Computed values

With HSE, we obtain for the (001) facet of rock salt indium monoarsenide in Fm-3m (11.3 Å film) (remark: doubtful: it includes the strain energy of another functional's geometry) a surface energy of 0.31 J/m2. Measurements on InAs (F-43m) find a surface energy of 0.43 J/m² (single crystal, (110) face, indentation).